Computed values

With LAK on r2SCAN geometries, we obtain for an In atom (bonded to 5 O; 3.87 Å from the defect) at an O vacancy holding two H (charge +2; as one H on metal and a hydroxyl; the missing O was bonded to 3 Ga; nearest metals Ga at 1.9 Å, Ga at 2.2 Å, Ga at 2.3 Å, In at 3.5 Å and Ga at 3.7 Å) in amorphous In-Ga mixed oxide with a molar In-to-Ga ratio of 1:5 (remark: such values missed their lab check, which had only other elements; a learned potential made the glass) a ¹¹⁵In quadrupolar coupling constant C_Q of -290 MHz.
With HSE06 on r2SCAN geometries, we obtain for an In atom (bonded to 6 O at 2.11 to 2.25 Å) in amorphous In-Ga mixed oxide with a molar In-to-Ga ratio of 2:1 (defect-free, melt-quenched sample 5) (remark: such values missed their lab check, which had only other elements; a learned potential made the glass) a ¹¹⁵In quadrupolar coupling constant C_Q of 200 MHz.
With LAK on r2SCAN geometries, we obtain for an In atom (bonded to 6 O; 2.53 Å from the defect) at interstitial H (charge -1; as H on metal; nearest metals In at 2.1 Å, In at 2.2 Å, In at 2.4 Å, In at 2.5 Å and In at 3.2 Å) in In₂O₃ in the amorphous phase (remark: such values missed their lab check, which had only other elements; a learned potential made the glass; usually not the lowest form at this charge; includes a lasting rearrangement of the glass) a ¹¹⁵In quadrupolar coupling constant C_Q of -312 MHz.
With r²SCAN, we obtain for an In atom (bonded to 4 O; to 5 O without the defect; 1.98 Å from the defect) at an O vacancy (charge 0; the missing O was bonded to 3 In; nearest metals In at 1.7 Å, In at 2.0 Å, In at 2.3 Å, Ga at 3.0 Å and Ga at 3.5 Å) in a-InGaZnO (In:Ga:Zn = 3:2:1) (remark: such values missed their lab check, which had only other elements; a learned potential made the glass; the sign means little, as η is near 1) a ¹¹⁵In quadrupolar coupling constant C_Q of -122 MHz and an electric field gradient asymmetry parameter of 0.96.
Calculations on an In atom (bonded to 6 O; 2.91 Å from the defect) at interstitial H (charge +1; as a hydroxyl; nearest metals Ga at 2.4 Å, Ga at 2.4 Å, In at 2.8 Å, In at 2.9 Å and Ga at 3.0 Å) in amorphous In-Ga mixed oxide with a molar In-to-Ga ratio of 1:1 with r²SCAN (remark: such values missed their lab check, which had only other elements; a learned potential made the glass; includes a lasting rearrangement of the glass) yield a ¹¹⁵In quadrupolar coupling constant C_Q of 38 MHz and an electric field gradient asymmetry parameter of 0.35.
With HSE06 on r2SCAN geometries, we obtain for an In atom (bonded to 6 O; to 7 O without the defect; 2.30 Å from the defect) at an O vacancy (charge +2; the missing O was bonded to 2 In and 1 Ga; nearest metals Ga at 2.2 Å, In at 2.3 Å, In at 2.4 Å, Zn at 3.0 Å and In at 3.0 Å) in a-InGaZnO (In:Ga:Zn = 4:1:1) (remark: such values missed their lab check, which had only other elements; a learned potential made the glass; includes a lasting rearrangement of the glass) a ¹¹⁵In quadrupolar coupling constant C_Q of -137 MHz.
With HSE06 on r2SCAN geometries, we obtain for an In atom (bonded to 5 O; 3.98 Å from the defect) at an O vacancy with one H 2.1 Å away (charge -1; as H on metal; the missing O was bonded to 2 In, 1 Ga and 1 Zn; the metals nearest to the vacant site are In at 1.3 Å, In at 2.1 Å, Ga at 2.3 Å, Zn at 2.7 Å and Ga at 3.4 Å) in a-InGaZnO₄ model prepared by cooling at 3 K/ps (remark: such values missed their lab check, which had only other elements; a learned potential made the glass; metals trap two of the electrons, and in HSE06 such forms are almost never as stable as charge +1) a ¹¹⁵In quadrupolar coupling constant C_Q of 382 MHz.
Calculations on an In atom (bonded to 5 O; 3.92 Å from the defect) at interstitial H (charge +1; as a hydroxyl; nearest metals Zn at 2.4 Å, In at 2.6 Å, In at 2.7 Å, In at 2.8 Å and In at 3.4 Å) in a-InGaZnO (In:Ga:Zn = 3:1:1) with LAK on r2SCAN geometries (remark: such values missed their lab check, which had only other elements; a learned potential made the glass) yield a ¹¹⁵In quadrupolar coupling constant C_Q of 278 MHz.
With HSE06 on r2SCAN geometries, we obtain for an In atom (with a share of the trapped electrons; neighbours O at 2.13, 2.13 and 2.18 Å; nearest metal Ga at 2.65 Å; 3.42 Å from the defect) at interstitial H (charge -1; as a hydroxyl; nearest metals Zn at 2.5 Å, Zn at 2.7 Å, Zn at 2.8 Å, Zn at 2.8 Å and Ga at 3.0 Å) in amorphous In-Ga-Zn oxide (In:Ga:Zn = 1:1:4) (remark: such values missed their lab check, which had only other elements; a learned potential made the glass; metals trap two of the electrons, and in HSE06 such forms are almost never as stable as charge +1) a ¹¹⁵In quadrupolar coupling constant C_Q of -324 MHz and an electric field gradient asymmetry parameter of 0.07.
Calculations on an In atom (bonded to 6 O; to 7 O without the defect; 2.45 Å from the defect) at interstitial H (charge +1; as a hydroxyl; nearest metals Zn at 2.3 Å, Zn at 2.4 Å, In at 2.5 Å, Zn at 2.5 Å and Zn at 2.6 Å) in amorphous In-Zn mixed oxide with a molar In-to-Zn ratio of 1:2 with LAK on r2SCAN geometries (remark: such values missed their lab check, which had only other elements; a learned potential made the glass) yield a ¹¹⁵In quadrupolar coupling constant C_Q of -140 MHz.
Calculations on an In atom (bonded to 6 O; 3.01 Å from the defect) at interstitial H (charge +1; as a hydroxyl; nearest metals Ga at 2.5 Å, Ga at 2.5 Å, Zn at 2.9 Å, In at 3.0 Å and In at 4.0 Å) in amorphous In-Ga-Zn oxide (In:Ga:Zn = 1:2:1) with LAK on r2SCAN geometries (remark: such values missed their lab check, which had only other elements; a learned potential made the glass; includes a lasting rearrangement of the glass) yield a ¹¹⁵In quadrupolar coupling constant C_Q of 215 MHz.
With LAK on r2SCAN geometries, we obtain for an In atom (bonded to 5 O; 3.56 Å from the defect) at an O vacancy holding one H (charge +1; as H on metal; the missing O was bonded to 3 In and 1 Ga; nearest metals Ga at 1.9 Å, In at 2.3 Å, In at 2.5 Å, In at 2.8 Å and In at 3.5 Å) in a-InGaZnO (In:Ga:Zn = 10:1:1) (remark: such values missed their lab check, which had only other elements; a learned potential made the glass) a ¹¹⁵In quadrupolar coupling constant C_Q of -164 MHz.
With HSE06 on r2SCAN geometries, we obtain for an In atom (bonded to 5 O; 3.04 Å from the defect) at interstitial H (charge +1; as a hydroxyl; nearest metals In at 2.6 Å, In at 2.7 Å, In at 2.8 Å, In at 2.9 Å and In at 3.0 Å) in amorphous In-Zn oxide (In:Zn = 5:1) (remark: such values missed their lab check, which had only other elements; a learned potential made the glass) a ¹¹⁵In quadrupolar coupling constant C_Q of 180 MHz.
Calculations on an In atom (bonded to 5 O; to 4 O without the defect; 3.85 Å from the defect) at interstitial H (charge -1; as a hydroxyl; nearest metals Ga at 2.4 Å, Ga at 2.5 Å, In at 2.5 Å, Ga at 3.3 Å and Ga at 3.5 Å) in amorphous In-Ga-Zn oxide (In:Ga:Zn = 1:4:1) with HSE06 on r2SCAN geometries (remark: such values missed their lab check, which had only other elements; a learned potential made the glass; the structure isn't a minimum in HSE06; metals trap two of the electrons, and in HSE06 such forms are almost never as stable as charge +1; includes a lasting rearrangement of the glass) yield a ¹¹⁵In quadrupolar coupling constant C_Q of -267 MHz.
With r²SCAN, we obtain for an In atom (bonded to 6 O; 3.91 Å from the defect) at an O vacancy (charge +2; the missing O was bonded to 2 Ga and 1 Zn; nearest metals Ga at 1.8 Å, Zn at 1.9 Å, Ga at 2.7 Å, Ga at 2.7 Å and Ga at 3.4 Å) in a-InGaZnO (In:Ga:Zn = 2:1:1) (remark: such values missed their lab check, which had only other elements; a learned potential made the glass) a ¹¹⁵In quadrupolar coupling constant C_Q of -141 MHz and an electric field gradient asymmetry parameter of 0.08.
With HSE06 on r2SCAN geometries, we obtain for an In atom (with a share of the trapped electrons; neighbours O at 2.14, 2.18, 2.21 and 2.33 Å; nearest metal In at 2.94 Å; 1.91 Å from the defect) at an O vacancy (charge 0; the missing O was bonded to 2 In and 1 Zn; nearest metals In at 1.5 Å, In at 1.9 Å, Zn at 2.1 Å, Zn at 3.6 Å and In at 3.6 Å) in amorphous In-Zn mixed oxide with a molar In-to-Zn ratio of 2:1 (remark: such values missed their lab check, which had only other elements; a learned potential made the glass; includes a lasting rearrangement of the glass) a ¹¹⁵In quadrupolar coupling constant C_Q of -288 MHz and an electric field gradient asymmetry parameter of 0.18.